According to vdW-DF-C09, ZnC2N2S2 [C2/m] has a CBM effective mass of 1.08 mₑ. At the DFT-LDA level, KLi2Sb (potassium lithium antimonide) [Amm2] shows a CBM effective mass of 0.21 mₑ. At the mBEEF level, Tl2PdHgI6 (thallium palladium mercury iodide) [C2/m] shows a CBM effective mass of 1.14 mₑ. At the r2SCAN meta-GGA level, BaSnSSe [Pmm2] shows a CBM effective mass of 0.48 mₑ. According to r2SCAN meta-GGA, Cs2SeF2Br4 [I4/mmm] has a CBM effective mass of 0.67 mₑ. At the mBJ level, BaMg3O4 (barium magnesium oxide) [Cmmm] shows a CBM effective mass of 0.39 mₑ. At the GGA-PBEsol level, MgCd3Zn2Se6 [P3m1] shows a CBM effective mass of 0.09 mₑ. According to HSE06 hybrid DFT, CaMg5P4 [P-3m1] has a CBM effective mass of 0.39 mₑ. At the r2SCAN meta-GGA level, In2VAsO8 [Amm2] shows a CBM effective mass of 0.44 mₑ. At the GGA-PBEsol level, Cs4BaSr3Bi4 [I-42m] shows a CBM effective mass of 0.17 mₑ. According to MS-B86bl, BaAl2Te4 [Cccm] has a CBM effective mass of 0.34 mₑ. At the r2SCAN meta-GGA level, Cs2PdTe2 (cesium palladium telluride) [Immm] shows a CBM effective mass of 0.65 mₑ.